DFT results

With r2SCAN, we obtain for monoclinic LaRuSn (space group C2/m) an elastic stiffness C44 of 42.8 GPa, an elastic stiffness C55 of 26.9 GPa, an elastic stiffness C66 of 51.0 GPa, an elastic stiffness C15 of 3.5 GPa, an elastic stiffness C25 of 5.4 GPa and an elastic stiffness C35 of -26.2 GPa.
With r2SCAN, we obtain for triclinic Sr₂La₂MgRuO₈ (space group P-1) an elastic stiffness C44 of 55.9 GPa, an elastic stiffness C55 of 76.7 GPa, an elastic stiffness C66 of 77.5 GPa, an elastic stiffness C14 of 0.2 GPa, an elastic stiffness C15 of 8.4 GPa and an elastic stiffness C16 of -2.1 GPa.
Calculations on Y2Be2FeSi2O10 (space group P21/c) with r2SCAN+U yield an elastic stiffness C46 of 6.6 GPa.
Calculations on Fe3Rh2Ir3 (space group Pmmm) with r2SCAN yield an elastic stiffness C44 of 168 GPa, an elastic stiffness C55 of 168 GPa and an elastic stiffness C66 of 178 GPa.
With r2SCAN+U, we obtain for triclinic Cr₅(PO₄)₄ (space group P-1) an elastic stiffness C24 of 27.7 GPa, an elastic stiffness C25 of 7.7 GPa, an elastic stiffness C26 of 14.5 GPa, an elastic stiffness C34 of 20.4 GPa, an elastic stiffness C35 of -3.1 GPa and an elastic stiffness C36 of 10.8 GPa.
With r2SCAN, we obtain for paraelectric LiTaO₃ an elastic stiffness C11 of 308 GPa, an elastic stiffness C12 of 68.1 GPa, an elastic stiffness C13 of 109 GPa, an elastic stiffness C33 of 301 GPa, an elastic stiffness C44 of 125 GPa and an elastic stiffness C14 of -35.8 GPa.
Calculations on monoclinic Sc₈Ni₂Ir (space group C2/m) with r2SCAN yield an elastic stiffness C46 of 5.2 GPa.
Calculations on hexagonal La₂Fe₂I (space group P6₃/mmc) with r2SCAN+rVV10 yield an elastic stiffness C11 of 90.7 GPa, an elastic stiffness C12 of 35.3 GPa, an elastic stiffness C13 of 26.3 GPa, an elastic stiffness C33 of 92.4 GPa and an elastic stiffness C44 of 25.0 GPa.
With r2SCAN, we obtain for monoclinic Ca₃Zn₄Sn₂ (space group C2/m) an elastic stiffness C46 of -7.8 GPa.
With r2SCAN+U, we obtain for triclinic NiNb₃(PO₄)₆ (space group P1) an elastic stiffness C11 of 117 GPa, an elastic stiffness C12 of 13.4 GPa, an elastic stiffness C13 of 38.5 GPa, an elastic stiffness C22 of 127 GPa, an elastic stiffness C23 of 42.5 GPa and an elastic stiffness C33 of 73.7 GPa.
Calculations on tetragonal Ca₅PdIn₄ (space group P4/mmm) with r2SCAN yield an elastic stiffness C11 of 58.4 GPa, an elastic stiffness C12 of 30.7 GPa, an elastic stiffness C13 of 36.0 GPa, an elastic stiffness C33 of 52.0 GPa, an elastic stiffness C44 of 29.0 GPa and an elastic stiffness C66 of 38.0 GPa.
With r2SCAN, we obtain for orthorhombic PtGa₂Al₆ (space group Immm) an elastic stiffness C11 of 166 GPa, an elastic stiffness C12 of 82.4 GPa, an elastic stiffness C13 of 45.1 GPa, an elastic stiffness C22 of 123 GPa, an elastic stiffness C23 of 62.3 GPa and an elastic stiffness C33 of 162 GPa.